First-principles data

formula	symmetry	case	theory	remark	energy of substitution [eV]
B-type yttrium oxide	-	arsenic incorporated on the oxygen sublattice (site 5 of 5), 1 out of 18	SevenNet-0+D3(BJ) (machine-learned potential)	-	6.65
MgLaSn	P63/mmc	Bi substituting for Sn, 1 in 12	DFT-PBEsol	-	0.02
indium(III) telluride	#8	antimony incorporated on the tellurium sublattice (3-fold site), 1 out of 21	SevenNet-l3i5+D3(BJ) (machine-learned potential)	-	0.51
Bi2Se3O10	#15	aluminum incorporated on the selenium sublattice (3-fold site), 1 out of 6	DFT (LDA)	doubtful: it includes the strain energy of another functional's geometry	-2.79
Y4Ru3Rh	#123	silver incorporated on the ruthenium sublattice (site 2 of 3), 1 out of 12	DFT-HSE06	-	-0.31
Y2MnSe4	#141	gallium incorporated on the manganese sublattice, 1 out of 4	MACE-MPA-0 (machine-learned potential)	-	0.02
CsCl-type IrAl	-	manganese incorporated on the iridium sublattice, 1 out of 16	revTPSS	doubtful: it includes the strain energy of another functional's geometry	0.69
ErCoIn5	P4/mmm	Mn substituting for Co, 1 in 4	MACE-MPA-0 (machine-learned potential)	-	0.41
SrCa2Zn2	#12	lanthanum incorporated on the strontium sublattice, 1 out of 5	DFT-HSE06	-	0.25
W2Ir9Pd	P4/mmm	Ni substituting for Pd, 1 in 4	DFT-r2SCAN	-	-0.12
CaFeCoC2	I-4m2	Cd substituting for Ca, 1 in 5	WC	doubtful: it includes the strain energy of another functional's geometry	3.08
In4Al3P4As3	#8	selenium incorporated on the arsenic sublattice (site 2 of 3), 1 out of 9	r²SCAN+SOC	doubtful: it includes the strain energy of another functional's geometry	0.51
ordered Sn0.4Ge0.2Si0.4	#2	lead incorporated on the tin sublattice (next to 1 Ge, 2 Si and 1 Sn), 1 out of 12	PET-OMat-S (machine-learned potential)	-	0.55
TiTaC2	#141	oxygen incorporated on the carbon sublattice, 1 out of 16	DFT-PBEsol	-	-3.17
Hf5Si3	P63/mcm	Mg substituting for Hf (15-fold site), 1 in 20	DFT-PBEsol	-	1.41
LiNbO3-type zinc metastannate	#161	zirconium incorporated on the tin sublattice, 1 out of 8	r²SCAN+rVV10	doubtful: it includes the strain energy of another functional's geometry	-5.22
La2ZnPtO6	#14	sulfur incorporated on the oxygen sublattice (site 3 of 3), 1 out of 24	DFT-r2SCAN	-	3.02
Ti6Rh7Al16	#225	germanium incorporated on the aluminum sublattice (9-fold site), 1 out of 16	DFT-PBEsol	-	-0.19
Ca2TaPt3Ge4	#21	aluminum incorporated on the germanium sublattice (site 3 of 3), 1 out of 12	PET-OMAD-S (machine-learned potential)	-	0.72
Ti3Ir2Sn3	#189	scandium incorporated on the titanium sublattice, 1 out of 9	DFT-r2SCAN	-	-0.54
InAl3As2Sb2	Cm	Hg substituting for In, 1 in 4	PET-OMat-S (machine-learned potential)	-	0.86
6R-TaSe2	R3m	Re substituting for Ta (site 2 of 2), 1 in 8	r²SCAN+rVV10	-	1.10
TaNbMo6	P4/mmm	Cr substituting for Nb, 1 in 4	r²SCAN+rVV10	-	1.03
CaAg6Ga4	#187	germanium incorporated on the gallium sublattice (9-fold site), 1 out of 12	DFT-HSE06	-	0.50
alpha-calcium fluoride	-	palladium incorporated on the calcium sublattice, 1 out of 8	AM05	doubtful: it includes the strain energy of another functional's geometry	9.52
Sc6WSb2	#157	zirconium incorporated on the scandium sublattice (11-fold site), 1 out of 18	rev-vdW-DF2	doubtful: it includes the strain energy of another functional's geometry	0.30
La5CuBi3	P63/mcm	Ag substituting for Cu, 1 in 4	GAM	doubtful: it includes the strain energy of another functional's geometry	-0.08
Co2HfSi2	#139	gallium incorporated on the cobalt sublattice, 1 out of 10	PET-OMat-S (machine-learned potential)	-	1.89
KAuCdSe2	#2	barium incorporated on the potassium sublattice, 1 out of 6	PET-OMat-S (machine-learned potential)	doubtful: it relaxed to a cell whose proportions differ from the given one's by over 8%	-1.10
SrTiSn3	#194	niobium incorporated on the titanium sublattice, 1 out of 6	DFT-PBEsol	-	0.42
Ga3P2As	#186	mercury incorporated on the gallium sublattice (next to 1 As and 3 P), 1 out of 24	PBEsol+D3	doubtful: it includes the strain energy of another functional's geometry	0.97
BaScB2O6	#148	silicon incorporated on the boron sublattice, 1 out of 8	DFT-PBEsol	-	-1.42